Simulation summary

Q: What does MACE-MPA-0 (machine-learned potential) give for Ca2PF in Pmmn ((001) biaxial strain, ε∥ = +3%, ε⊥ = 0)?
A: The energy relative to the unstrained cell is 14.91 meV/atom and the mean in-plane stress, positive in tension is 3.462 GPa.

Q: What does DFT (r2SCAN) give for wurtzite beryllium oxide in P6_3mc ((10-10) in-plane biaxial strain of +1%)?
A: The energy relative to the unstrained cell is 2.184 meV/atom and the mean in-plane stress, positive in tension is 5.037 GPa.

Task: estimate the DFT (r2SCAN) result for PbSn3Cs4Sb4 in P3m1 ((10-10) biaxial strain, ε∥ = -2.4%, ε⊥ = 0).
Answer: energy relative to the unstrained cell 8.312 meV/atom and mean in-plane stress, positive in tension -1.398 GPa

Q: What does DFT (r2SCAN) give for RaS2 in C2/c (+0.8% biaxial strain in the (001) plane)?
A: The energy relative to the unstrained cell is 0.599 meV/atom and the mean in-plane stress, positive in tension is 0.362 GPa.